Simulation summary

compound & system & functional & remark & activation energy relative to the separately adsorbed reactants [eV] \\
\hline
the reaction AlI2* + NiCl2* → AlClI2* + NiCl* on Al-terminated NiAl(100) & - & RPBE//rev-vdW-DF2 & an adsorbate has partly split & 0.55 \\
reaction Ru(hfac)2(CO)2* + O* → Ru(hfac)(CO)2* + CF3C(O)2CHC(CF3)O* on Ru(0001) precovered with 5.0 O per nm² & 1.59 nm² cell, hfac: hexafluoroacetylacetonate & rev-vdW-DF2 & this method missed its lab check on clean surfaces' barriers; only an estimate, as no saddle converged & 2.32 \\
reaction Ir(MeCp)(chd)* + O* → Ir(MeCp)* + cyclo[CH(O)CHCH2CH2CHCH]* on Ir(100) & chd: 1,3-cyclohexadiene & RPBE//rev-vdW-DF2 & an adsorbate's ring lies on the surface, and has nearly left its metal; the path may rise further; the barrier may be far too high, as the path may not begin at the reactant's lowest pose; only an estimate, as no saddle converged & 1.56 \\
conversion of surface-bound cyclo[CH(O)CH2CH2CHCHCH2CH2CH] to cyclo[CCH(O)CH2CH2CHCHCH2CH2] by O adatoms, with OH* as co-product, on Rh(100) & - & rev-vdW-DF2 & this method missed its lab check & 0.84 \\
reaction Al(CH3)* + H* → Al* + CH4* on Al/Cu-terminated θ-CuAl2(101) & - & rev-vdW-DF2 & this method missed its lab check & 1.63 \\
the reaction Pt(CH3)F5* + H* → PtF5* + CH4* on Pt(111) & - & rev-vdW-DF2 & this method missed its lab check; the saddle is only one stage's, and another may be higher; DFT didn't follow the whole path & 1.82 \\
reaction AlI* + H* → Al* + HI* on Al/Cu-terminated η2-CuAl(001) (axes b < c < a) & - & r²SCAN+rVV10//rev-vdW-DF2 & the same calculation in rev-vdW-DF2 missed its lab check; the path's real top is probably higher; probably too high; only an estimate, as no saddle converged & 1.73 \\
reaction TiCpCl3* + Si* → TiCpCl2* + SiCl* on Si-terminated TiSi(210) (axes b < c < a) & - & rev-vdW-DF2 & this method missed its lab check; the saddle is only one stage's, and another may be higher; DFT didn't follow the whole path & 0.59 \\